DFT results

Within PBEsol, the neutral palladium self-interstitial in hexagonal EuCoPdAl₉ (P-6m2) (24-atom supercell) (remark: doubtful) is found to have a density of states within about 0.4 eV of the Fermi level of 0.516 states/eV per atom and a spin polarisation near the Fermi level of 46.70 %.

A neutral scandium-on-gallium antisite defect in rhombohedral ordered Sc₀.₅Ga₀.₂₅Al₀.₂₅N (R3m) (vs. pure elements, 32 atoms/cell) was studied in PET-OMAD-S (machine-learned potential), where its formation energy equals -3.67 eV.

Within LDA, the (010) surface plane of monoclinic Be₃ZnSTeSe₂ (Cm) (11.4 Å thick film) is found to have a calculated band gap of 1.66 eV.

monoclinic ordered Ta₀.₇₅Nb₀.₂₅As₀.₇₅P₀.₂₅ (C2) was studied in PBE, where its lattice constant a equals 4.861 Å, its lattice constant b equals 11.66 Å and its lattice constant c equals 4.857 Å.